Computed values

LDA run on WAsBr, isolated sheet, -0.5% in-plane biaxial strain (remark: doubtful) finished: DOS within ~0.2 eV of E_F = 0.225 states/eV per atom
optB88-vdW run on cubic Ag3Bi (Pm-3m) finished: DOS within ~0.2 eV of E_F = 0.309 states/eV per atom
rev-vdW-DF2 run on HfPtSe2Te2 (P3m1) finished: DOS within ~0.2 eV of E_F = 0.145 states/eV per atom
r2SCAN run on rhombohedral Ti3Hf2C2N3 (R3m), (0001) in-plane biaxial strain of -2.4% finished: DOS within ~0.2 eV of E_F = 0.259 states/eV per atom, E(ε) − E(0) = 23.60 meV/atom, mean biaxial stress (tension positive) = -15.15 GPa
PBEsol run on Ni3Sn4 (C2/m), +1.5% biaxial strain in the (001) plane finished: DOS within ~0.2 eV of E_F = 0.468 states/eV per atom
rev-vdW-DF2 run on tetragonal CrCo3Tl2Se4 (P-4m2) (remark: doubtful) finished: DOS within ~0.2 eV of E_F = 0.516 states/eV per atom, spin polarization near the Fermi level = 40.69 %, largest atomic spin magnetic moment = 2.593 μB
r2SCAN run on CuZr (Cmcm), +1.5% biaxial strain in the (100) plane finished: DOS within ~0.2 eV of E_F = 0.899 states/eV per atom, mean Fermi velocity ⟨v_F⟩ = 2.518 10⁵ m/s, E(ε) − E(0) = 4.087 meV/atom, mean biaxial stress (tension positive) = 2.779 GPa
PBE run on tetragonal YRu2P2 (I4/mmm), -1% uniaxial strain parallel to [001] finished: DOS within ~0.2 eV of E_F = 0.376 states/eV per atom, E(ε) − E(0) = 1.014 meV/atom, uniaxial tensile stress (negative in compression) = -2.114 GPa
PBE run on tetragonal SiIn (I-4m2), at 1 gigapascals finished: DOS within ~0.2 eV of E_F = 0.465 states/eV per atom, mean Fermi velocity ⟨v_F⟩ = 10.41 10⁵ m/s
LDA+SOC run on tetragonal GdRu2Ge2 (I4/mmm) finished: DOS within ~0.2 eV of E_F = 0.725 states/eV per atom, largest atomic spin magnetic moment = 6.830 μB
r2SCAN run on rhombohedral MnCoNi6 (R-3m), at 16 gigapascals finished: DOS within ~0.2 eV of E_F = 0.962 states/eV per atom, spin polarization near the Fermi level = -68.81 %, largest atomic spin magnetic moment = 3.316 μB
PBE run on MgCuCl4, isolated sheet finished: DOS within ~0.2 eV of E_F = 0.606 states/eV per atom, spin polarization near the Fermi level = -98.63 %, largest atomic spin magnetic moment = 0.530 μB